First-principles data

W in Im-3m, jump of one solute Pd atom into a neighboring W vacancy, 2.74 Å jump with fractional vector 0.5, 0.5, 0.5
functional: DFT (PBEsol)
remark: not checked against measurements
forward hop barrier: 0.82 eV

TiSi in Pnma, No. 62, hop of a host Ti atom into an adjacent Ti vacancy, 3.23 Å jump with fractional vector 0.15, 0.5, 0.5
functional: r2SCAN meta-GGA
remark: not checked against measurements
forward hop barrier: 3.51 eV

HfSi2 in Cmcm, No. 63, hop of a host Hf atom into an adjacent Hf vacancy, 3.64 Å jump with fractional vector 0, 0, -1
functional: r2SCAN meta-GGA
remark: not checked against measurements; another atom leaves its site on the way
forward hop barrier: 5.53 eV

Rh in Fm-3m, No. 225, Ni solute–vacancy exchange jump into a neighboring Rh site, 2.69 Å jump with fractional vector 0, 0.5, 0.5
functional: r2SCAN meta-GGA
remark: not checked against measurements; not relaxed in its magnetic state
forward hop barrier: 1.10 eV

Pt2Si in I4/mmm, jump of one host Pt atom into a neighboring Pt vacancy, 2.79 Å jump with fractional vector -0.5, 0.5, 0
functional: r2SCAN meta-GGA
remark: not checked against measurements; the jump passes through an intermediate minimum
forward hop barrier: 1.26 eV

Al in Fm-3m, No. 225, Ni solute–vacancy exchange jump into a neighboring Al site, 2.83 Å jump with fractional vector 0, 0.5, 0.5
functional: RPBE
remark: not checked against measurements
forward hop barrier: 0.74 eV

CaSi2 in R-3m, No. 166, hop of a host Si atom into an adjacent Si vacancy, 3.87 Å jump with fractional vector 0, 1, 0, from the 6c Si site whose nearest neighbor is Si at 2.38 Å to an equivalent one
functional: r2SCAN meta-GGA
remark: not checked against measurements; may depend on the cell's size
forward hop barrier: 2.50 eV

TaSi2 in P6222, No. 180, hop of a host Si atom into an adjacent Si vacancy, 2.55 Å jump with fractional vector 0.32, 0.16, 0.33
functional: r2SCAN meta-GGA
remark: not checked against measurements
forward hop barrier: 0.91 eV

Ta2Si in I4/mcm, jump of one host Ta atom into a neighboring Ta vacancy, 3.26 Å jump with fractional vector 0.5, 0.17, 0
functional: RPBE
remark: not checked against measurements
forward hop barrier: 4.25 eV

Ag in Fm-3m, jump of one solute Ru atom into a neighboring Ag vacancy, 2.9 Å jump with fractional vector 0, 0.5, 0.5
functional: r2SCAN meta-GGA
remark: not checked against measurements; sensitive to the k-points; not relaxed in its magnetic state
forward hop barrier: 0.87 eV

TiSi2 in Cmcm, jump of one host Ti atom into a neighboring Ti vacancy, 3.57 Å jump with fractional vector 0, 0, 1
functional: DFT (PBEsol)
remark: not checked against measurements
forward hop barrier: 5.81 eV

Ru in P63/mmc, No. 194, Co solute–vacancy exchange jump into a neighboring Ru site, 2.64 Å jump with fractional vector 0.33, 0.67, 0.5
functional: RPBE
remark: not checked against measurements
forward hop barrier: 1.51 eV